Relaxed structures from a DFT study of Cu on Ga's site at the Ga core of the Frank partial of vacancy type in GaAs (F-43m)

They can include metastable forms and reference structures, such as a clean host or a free molecule. Learned potentials proposed many of the starting structures, and made any amorphous part.

The defect in the dipole's cell (As308CuGa307), relaxed in r2SCAN:
616
Lattice="21.3215 -21.2769 -1.8854 20.0624 21.2769 1.9412 0 0 16.0337" pbc="T T T"
Ga 29.52 -1.702 -0.065
As 23.965 -11.868 0.049
Ga 26.282 -11.028 0.025
As 26.284 -8.569 0.029
Ga 28.528 -7.594 0.004
As 33.06 -7.439 0.021
Ga 7.863 -6.642 0.044
Ga 35.27 -6.258 0.049
As 28.521 -5.187 0.024
Ga 24.007 -4.534 0.047
As 7.913 -4.172 0.032
As 35.279 -3.734 0.045
Ga 10.277 -3.617 -0.031
Ga 3.352 -2.957 0.03
As 24.077 -2.102 0.037
As 3.497 -0.471 0.042
As 37.712 -0.356 0.048
As 19.105 -18.343 0.09
Ga 21.491 -17.578 0.093
As 21.581 -15.114 0.072
Ga 23.937 -14.332 0.058
Ga 16.944 -14.102 0.077
As 16.998 -11.636 0.07
Ga 19.344 -10.946 0.065
Ga 12.429 -10.403 0.078
As 19.375 -8.497 0.063
As 12.444 -7.948 0.09
Ga 21.696 -7.747 0.054
Ga 14.813 -7.388 0.059
As 21.706 -5.305 0.052
As 14.847 -4.957 0.062
Ga 17.193 -4.325 0.066
Ga 30.579 -3.852 0.057
Ga 37.638 -2.853 0.053
As 17.255 -1.908 0.086
Ga 19.576 -1.177 0.055
Ga 26.331 -1.226 0.064
Ga 12.703 -0.594 0.095
Ga 14.957 2.118 0.216
As 12.602 1.738 0.87
Ga 9.468 7.58 1.782
As 7.357 6.192 1.936
As 14.091 7.659 1.922
As 9.527 10.041 1.869
As 16.306 11.025 1.949
Ga 11.68 11.348 1.907
Ga 27.456 -14.282 2.032
As 27.469 -11.779 2.037
Ga 29.681 -10.612 2.01
As 29.756 -8.149 2.026
Ga 25.146 -7.759 2.04
Ga 31.896 -6.783 2.042
As 25.15 -5.31 2.045
Ga 27.408 -4.377 2.028
As 31.903 -4.275 2.05
As 4.504 -3.837 2.032
Ga 6.893 -3.167 2.034
Ga 34.065 -2.936 2.049
As 27.733 -1.947 2.038
Ga 22.985 -1.251 2.05
As 7.173 -0.652 2.023
As 34.073 -0.31 2.042
Ga 4.813 0.319 2.021
Ga 31.877 0.981 2.028
As 22.991 1.177 2.047
Ga 25.3 1.946 2.036
As 4.967 2.822 2.009
As 32.156 3.468 2.021
Ga 7.373 3.612 2.016
Ga 34.539 4.027 2.024
As 25.304 4.355 2.026
As 18.538 4.521 2.043
Ga 27.649 4.921 2.022
Ga 20.826 5.297 2.024
As 34.65 6.515 2.013
As 27.725 7.356 2.006
As 20.844 7.737 1.992
Ga 30.103 7.861 2.008
Ga 23.159 8.469 1.993
Ga 16.338 8.584 1.962
As 30.123 10.319 2
As 23.187 10.915 1.98
Ga 25.525 11.599 1.988
Ga 18.611 11.864 1.964
As 25.561 14.047 1.977
As 18.636 14.32 1.954
Ga 20.976 15.1 1.966
As 21.045 17.561 1.958
As 22.678 -18.406 2.102
Ga 17.936 -17.492 2.094
As 25.115 -15.143 2.066
As 18.061 -15.012 2.081
Ga 20.421 -14.276 2.077
As 20.476 -11.812 2.068
As 13.544 -11.338 2.071
Ga 22.811 -11.04 2.056
Ga 15.896 -10.716 2.074
As 22.837 -8.583 2.054
As 15.919 -8.266 2.075
As 8.957 -7.568 2.055
Ga 18.266 -7.621 2.068
Ga 11.307 -6.963 2.064
As 18.292 -5.185 2.072
As 11.323 -4.479 2.07
Ga 20.606 -4.453 2.06
Ga 13.733 -4.113 2.067
As 20.68 -2.017 2.065
As 13.709 -1.718 2.075
Ga 16.088 -1.075 2.077
Ga 38.953 0.453 2.05
As 16.258 1.317 2.092
Ga 18.527 2.09 2.06
Ga 13.993 5.265 2.126
As 11.567 4.752 2.535
As 12.746 1.501 3.387
As 10.844 6.892 3.659
Ga 12.894 8.286 3.903
As 12.886 10.72 3.919
As 15.146 14.25 3.941
As 17.504 17.597 3.946
As 19.971 20.875 3.948
Ga 26.271 -11.034 4.044
As 26.279 -8.575 4.046
As 12.445 -7.938 4.045
Ga 28.51 -7.576 4.025
As 33.077 -7.469 4.042
As 28.503 -5.181 4.036
Ga 24.008 -4.542 4.049
Ga 30.56 -3.869 4.041
As 35.291 -3.737 4.049
Ga 3.352 -2.961 4.028
Ga 29.527 -1.695 4.018
Ga 26.368 -1.249 4.046
As 3.502 -0.476 4
Ga 1.162 0.397 3.995
As 30.541 0.492 4.039
Ga 35.364 0.512 4.037
As 26.402 1.137 4.047
Ga 15.043 2.113 4.029
As 8.553 2.617 4.045
As 35.617 3.045 4.032
Ga 3.747 3.655 3.995
As 28.738 4.108 4.044
As 21.914 4.449 4.038
Ga 31.125 4.472 4.038
Ga 24.219 5.188 4.043
Ga 17.432 5.344 4.047
As 31.21 6.932 4.017
Ga 33.573 7.478 4.02
As 24.272 7.618 4.001
As 17.438 7.778 3.987
Ga 26.611 8.271 3.988
Ga 19.735 8.581 3.998
As 26.641 10.706 3.987
As 19.747 11.03 3.975
Ga 29.015 11.249 4
Ga 15.129 11.773 3.951
Ga 22.074 11.788 3.983
As 22.119 14.247 3.972
Ga 24.471 14.966 3.983
Ga 17.465 15.128 3.955
Ga 19.872 18.397 3.956
As 19.106 -18.344 4.102
Ga 21.492 -17.583 4.106
As 21.579 -15.119 4.084
Ga 23.934 -14.338 4.074
Ga 16.942 -14.108 4.082
As 23.958 -11.874 4.062
As 16.998 -11.642 4.075
Ga 19.344 -10.949 4.072
Ga 12.434 -10.393 4.059
As 19.376 -8.5 4.07
Ga 21.699 -7.753 4.06
Ga 14.81 -7.37 4.085
Ga 7.856 -6.638 4.059
Ga 35.278 -6.264 4.057
As 21.708 -5.31 4.062
As 14.836 -4.933 4.095
Ga 17.187 -4.324 4.077
As 7.899 -4.164 4.063
Ga 37.644 -2.852 4.063
As 24.097 -2.11 4.055
As 17.24 -1.905 4.069
Ga 19.552 -1.167 4.058
Ga 12.711 -0.785 4.136
As 37.714 -0.355 4.053
Ga 8.247 0.114 4.148
As 19.562 1.263 4.093
Ga 21.862 2.014 4.051
As 15.169 4.507 4.088
Ga 10.267 -3.641 4.176
Ga 11.028 3.096 4.25
As 10.353 -1.222 4.816
Ga 28.617 1.816 4.8
Ga 9.554 7.337 5.785
As 9.591 9.887 5.831
As 7.344 6.154 5.9
As 13.989 7.531 5.939
Ga 11.684 11.313 5.925
Ga 27.49 -14.304 6.048
As 27.484 -11.795 6.037
Ga 29.711 -10.656 5.959
As 29.768 -8.178 6.006
Ga 31.893 -6.78 6.037
Ga 27.408 -4.369 6.042
As 31.901 -4.27 6.036
As 4.468 -3.852 6.042
As 27.751 -1.943 6.037
As 34.133 -0.341 6.048
Ga 4.665 0.34 6.03
Ga 31.937 0.86 6.043
Ga 25.225 1.907 6.037
As 4.95 2.824 5.999
As 32.154 3.404 6.029
Ga 7.373 3.604 6.017
Ga 34.525 4.018 6.034
As 25.343 4.337 6.028
Ga 27.674 5.052 6.024
Ga 20.809 5.286 6.045
As 34.647 6.507 6.026
As 27.711 7.451 6.011
As 20.856 7.729 6
Ga 30.106 7.88 6.013
Ga 16.248 8.516 5.981
Ga 23.168 8.47 6.006
As 30.13 10.334 6.006
As 23.188 10.914 5.991
As 16.279 10.98 5.962
Ga 25.53 11.582 5.995
Ga 18.589 11.841 5.975
As 25.56 14.036 5.99
As 18.625 14.304 5.963
Ga 20.967 15.092 5.972
As 21.042 17.556 5.962
As 22.69 -18.405 6.114
Ga 17.933 -17.491 6.102
As 25.134 -15.144 6.075
As 18.057 -15.011 6.09
Ga 20.417 -14.275 6.086
As 20.474 -11.812 6.077
As 13.534 -11.318 6.077
Ga 22.808 -11.038 6.066
Ga 15.895 -10.73 6.079
As 22.836 -8.581 6.064
As 15.92 -8.286 6.077
Ga 25.144 -7.755 6.05
As 8.97 -7.576 6.061
Ga 18.264 -7.626 6.075
Ga 11.355 -7.093 6.077
As 25.15 -5.306 6.052
As 18.288 -5.192 6.078
As 11.408 -4.664 6.084
Ga 20.602 -4.459 6.067
Ga 13.744 -4.01 6.102
Ga 6.834 -3.167 6.064
Ga 34.08 -2.952 6.052
As 20.652 -2.026 6.068
As 13.857 -1.566 6.146
Ga 22.961 -1.262 6.056
Ga 16.208 -1.033 6.095
As 6.923 -0.636 6.083
Ga 38.96 0.451 6.06
As 22.946 1.165 6.053
As 16.058 1.37 6.137
Ga 18.393 2.106 6.085
As 18.508 4.533 6.072
Ga 13.897 5.081 6.074
As 12.106 3.439 6.385
As 10.381 -1.187 7.343
Ga 28.622 1.806 7.274
As 10.7 6.872 7.843
Ga 12.827 8.208 7.938
As 12.869 10.67 7.939
Ga 26.282 -11.029 8.046
Ga 28.528 -7.594 8.024
As 28.52 -5.186 8.036
As 7.913 -4.172 8.049
Ga 30.577 -3.849 8.028
Ga 10.277 -3.618 7.985
Ga 3.352 -2.957 8.047
Ga 26.329 -1.226 7.991
Ga 8.333 0.209 7.963
Ga 1.161 0.398 8.035
As 30.545 0.482 8.04
As 26.402 1.158 8.036
As 8.583 2.826 8.045
As 35.616 3.041 8.038
Ga 3.767 3.655 8.005
As 28.739 4.11 8.009
As 21.923 4.44 8.044
Ga 31.127 4.473 8.017
Ga 24.23 5.167 8.024
As 31.209 6.933 8.016
Ga 33.57 7.492 8.023
As 24.272 7.604 8.017
As 17.445 7.778 7.982
Ga 26.607 8.267 8.028
Ga 19.74 8.58 7.993
As 26.636 10.702 8.01
As 19.747 11.028 7.981
Ga 29.008 11.244 8.009
Ga 15.108 11.759 7.958
Ga 22.072 11.787 7.99
As 15.14 14.244 7.954
As 22.109 14.242 7.981
Ga 24.458 14.955 7.987
Ga 17.461 15.126 7.965
As 17.505 17.598 7.958
Ga 19.878 18.4 7.966
As 19.995 20.879 7.957
As 19.105 -18.343 8.108
Ga 21.491 -17.578 8.11
As 21.581 -15.115 8.089
Ga 23.937 -14.333 8.076
Ga 16.944 -14.102 8.094
As 23.965 -11.869 8.067
As 16.997 -11.637 8.087
Ga 19.344 -10.947 8.081
Ga 12.428 -10.407 8.093
As 26.285 -8.57 8.051
As 19.375 -8.498 8.079
As 12.442 -7.951 8.106
Ga 21.696 -7.748 8.068
Ga 14.812 -7.39 8.076
As 33.06 -7.439 8.059
Ga 7.863 -6.643 8.06
Ga 35.27 -6.258 8.07
As 21.706 -5.305 8.072
As 14.846 -4.958 8.079
Ga 24.007 -4.535 8.053
Ga 17.193 -4.326 8.086
As 35.278 -3.733 8.071
Ga 37.637 -2.853 8.074
As 24.076 -2.103 8.062
As 17.255 -1.908 8.112
Ga 19.576 -1.177 8.101
Ga 12.703 -0.595 8.114
As 3.497 -0.471 8.059
As 37.711 -0.356 8.066
Ga 35.359 0.51 8.064
As 19.575 1.255 8.058
Ga 21.877 2.003 8.068
As 15.11 4.523 8.118
Ga 17.388 5.348 8.081
Ga 29.516 -1.701 8.161
Ga 14.956 2.119 8.235
Ga 10.727 4.364 8.16
As 12.6 1.737 8.888
Ga 9.468 7.58 9.804
As 14.091 7.659 9.942
As 9.527 10.041 9.895
Ga 11.68 11.347 9.933
Ga 29.679 -10.602 10.034
Ga 27.398 -4.345 10.029
As 4.504 -3.837 10.049
As 27.725 -1.887 9.958
As 7.172 -0.652 10.04
Ga 4.812 0.319 10.038
As 4.967 2.822 10.027
As 32.157 3.471 10.037
Ga 7.373 3.612 10.034
Ga 34.542 4.026 10.041
As 25.312 4.326 10.048
Ga 27.649 4.918 10.028
Ga 20.827 5.297 10.045
As 7.356 6.192 9.955
As 34.649 6.514 10.029
As 27.721 7.355 10.016
As 20.844 7.737 10.01
Ga 30.102 7.856 10.021
Ga 23.159 8.469 10.013
Ga 16.337 8.584 9.98
As 30.12 10.316 10.015
As 23.187 10.915 9.999
As 16.305 11.026 9.967
Ga 25.525 11.598 10.005
Ga 18.611 11.864 9.981
As 25.561 14.047 9.995
As 18.636 14.32 9.972
Ga 20.975 15.101 9.983
As 21.045 17.562 9.976
As 22.679 -18.406 10.119
Ga 17.937 -17.491 10.111
As 25.116 -15.142 10.083
As 18.062 -15.011 10.097
Ga 20.422 -14.274 10.094
Ga 27.456 -14.28 10.052
As 20.477 -11.81 10.085
As 27.469 -11.774 10.057
As 13.541 -11.341 10.088
Ga 22.813 -11.036 10.072
Ga 15.896 -10.719 10.091
As 22.838 -8.576 10.069
As 15.919 -8.267 10.092
As 29.748 -8.136 10.052
Ga 25.143 -7.742 10.056
As 8.956 -7.571 10.072
Ga 18.268 -7.62 10.085
Ga 11.306 -6.966 10.081
Ga 31.877 -6.754 10.065
As 25.145 -5.285 10.063
As 18.296 -5.184 10.089
As 11.322 -4.482 10.087
Ga 20.611 -4.447 10.083
As 31.863 -4.239 10.07
Ga 13.732 -4.115 10.085
Ga 6.893 -3.167 10.051
Ga 34.044 -2.932 10.067
As 20.719 -2.013 10.091
As 13.707 -1.719 10.094
Ga 23.051 -1.28 10.142
Ga 16.086 -1.076 10.1
As 34.064 -0.305 10.06
Ga 38.951 0.453 10.068
Ga 31.864 0.987 10.054
As 23.007 1.161 10.067
As 16.259 1.316 10.11
Ga 25.331 1.897 10.096
Ga 18.528 2.089 10.083
As 18.538 4.52 10.062
Ga 13.993 5.265 10.145
As 11.568 4.751 10.553
As 12.745 1.5 11.404
As 10.846 6.891 11.678
Ga 12.894 8.286 11.923
As 12.887 10.72 11.942
Ga 28.493 -7.541 12.042
Ga 3.353 -2.961 12.045
Ga 29.349 -1.635 12.042
As 3.502 -0.476 12.017
Ga 1.162 0.397 12.012
Ga 15.043 2.112 12.046
As 35.618 3.045 12.049
Ga 3.747 3.656 12.012
As 31.203 6.929 12.034
Ga 33.574 7.473 12.036
As 24.274 7.608 12.017
As 17.438 7.778 12.004
Ga 26.612 8.264 12.004
Ga 19.735 8.583 12.015
As 26.64 10.701 12.004
As 19.747 11.031 11.992
Ga 29.014 11.245 12.017
Ga 15.129 11.775 11.97
Ga 22.074 11.791 12
As 22.119 14.248 11.989
As 15.146 14.252 11.961
Ga 24.471 14.965 12
Ga 17.464 15.129 11.974
As 17.503 17.598 11.966
Ga 19.87 18.398 11.975
As 19.97 20.876 11.965
As 19.107 -18.344 12.119
Ga 21.493 -17.581 12.123
As 21.579 -15.117 12.101
Ga 23.934 -14.335 12.091
Ga 16.944 -14.105 12.099
As 23.958 -11.869 12.079
As 17 -11.639 12.092
Ga 26.269 -11.024 12.06
Ga 19.347 -10.943 12.089
Ga 12.434 -10.397 12.078
As 26.272 -8.56 12.063
As 19.383 -8.492 12.087
As 12.444 -7.941 12.062
Ga 21.707 -7.738 12.076
As 33.067 -7.452 12.059
Ga 14.811 -7.372 12.102
Ga 7.856 -6.639 12.076
Ga 35.272 -6.257 12.074
As 21.73 -5.291 12.079
As 28.481 -5.137 12.053
As 14.836 -4.935 12.111
Ga 24.017 -4.455 12.066
Ga 17.189 -4.324 12.094
As 7.899 -4.165 12.08
Ga 30.509 -3.77 12.057
As 35.278 -3.732 12.066
Ga 37.635 -2.851 12.08
As 24.332 -2.033 12.073
As 17.249 -1.905 12.085
Cu 26.624 -1.329 12.058
Ga 19.568 -1.175 12.074
As 37.71 -0.355 12.07
As 30.528 0.495 12.063
Ga 35.359 0.512 12.053
As 26.445 1.034 12.074
As 19.571 1.259 12.109
Ga 21.877 2.005 12.067
As 8.553 2.616 12.062
As 28.731 4.116 12.051
As 21.917 4.443 12.054
As 15.17 4.506 12.105
Ga 31.128 4.464 12.053
Ga 24.227 5.172 12.059
Ga 17.433 5.345 12.063
Ga 10.267 -3.643 12.193
Ga 12.708 -0.786 12.152
Ga 8.247 0.113 12.165
Ga 11.027 3.095 12.267
As 10.352 -1.223 12.832
Ga 28.617 1.818 12.818
Ga 9.554 7.339 13.802
As 9.592 9.89 13.848
As 7.345 6.154 13.917
Ga 11.679 11.324 13.942
Ga 29.708 -10.646 13.969
As 29.76 -8.164 14.014
Ga 31.875 -6.752 14.046
As 31.863 -4.234 14.048
Ga 23.027 -1.291 13.997
Ga 4.665 0.34 14.047
Ga 25.248 1.854 14.021
As 4.95 2.824 14.016
As 32.154 3.407 14.047
Ga 7.374 3.604 14.034
As 25.35 4.31 14.038
Ga 27.673 5.04 14.045
As 34.648 6.508 14.044
As 27.71 7.444 14.029
As 13.992 7.529 13.956
As 20.857 7.729 14.015
Ga 30.107 7.874 14.034
Ga 16.249 8.516 13.997
Ga 23.169 8.469 14.02
As 30.127 10.33 14.024
As 23.188 10.913 14.006
As 16.281 10.98 13.979
Ga 25.531 11.579 14.013
Ga 18.59 11.842 13.992
As 25.56 14.034 14.007
As 18.626 14.304 13.98
Ga 20.968 15.093 13.989
As 21.043 17.556 13.979
As 22.691 -18.404 14.131
Ga 17.934 -17.49 14.119
As 25.134 -15.143 14.091
As 18.058 -15.009 14.107
Ga 20.417 -14.273 14.102
Ga 27.49 -14.301 14.062
As 20.475 -11.809 14.094
As 27.484 -11.79 14.05
As 13.535 -11.317 14.095
Ga 22.808 -11.033 14.083
Ga 15.896 -10.728 14.096
As 22.836 -8.574 14.082
As 15.923 -8.284 14.094
Ga 25.139 -7.737 14.067
As 8.97 -7.577 14.078
Ga 18.267 -7.623 14.091
Ga 11.355 -7.093 14.095
As 25.144 -5.281 14.068
As 18.293 -5.19 14.094
As 11.408 -4.665 14.101
Ga 20.607 -4.453 14.077
Ga 27.396 -4.339 14.074
Ga 13.744 -4.011 14.118
As 4.468 -3.852 14.058
Ga 6.834 -3.168 14.081
Ga 34.06 -2.949 14.069
As 20.691 -2.022 14.075
Ga 16.207 -1.034 14.105
As 6.923 -0.636 14.1
As 34.129 -0.337 14.065
Ga 38.96 0.451 14.076
Ga 31.931 0.863 14.055
As 22.955 1.148 14.066
Ga 18.396 2.104 14.095
Ga 34.526 4.019 14.051
As 18.509 4.532 14.087
Ga 13.897 5.079 14.09
Ga 20.811 5.286 14.058
As 27.742 -1.89 14.151
As 13.856 -1.567 14.16
As 16.06 1.369 14.151
As 12.107 3.436 14.402
Ga 28.625 1.813 15.294
As 10.381 -1.187 15.359
As 10.701 6.87 15.858
As 12.871 10.671 15.95
Ga 8.333 0.209 15.98
Ga 3.767 3.656 16.021
As 28.739 4.112 16.035
Ga 31.126 4.474 16.036
Ga 24.23 5.167 16.028
As 31.211 6.934 16.037
Ga 33.571 7.493 16.042
As 24.273 7.604 16.026
As 17.446 7.778 15.998
Ga 12.828 8.208 15.952
Ga 19.741 8.58 16.008
As 26.637 10.698 16.028
As 19.748 11.028 15.997
Ga 29.009 11.243 16.028
Ga 15.109 11.76 15.973
Ga 22.072 11.786 16.006
As 15.14 14.245 15.967
As 22.11 14.242 15.996
Ga 24.458 14.955 16.004
Ga 17.461 15.126 15.98
As 17.504 17.598 15.971
Ga 19.877 18.4 15.982
As 19.995 20.879 15.973
Ga 1.161 0.398 16.051
As 30.545 0.481 16.056
Ga 35.361 0.51 16.077
As 26.402 1.157 16.054
As 19.573 1.255 16.069
Ga 21.874 2.003 16.065
As 8.584 2.825 16.061
As 35.617 3.042 16.056
As 21.924 4.44 16.056
As 15.111 4.522 16.134
Ga 17.388 5.347 16.096
Ga 26.609 8.262 16.05
Ga 10.728 4.363 16.175
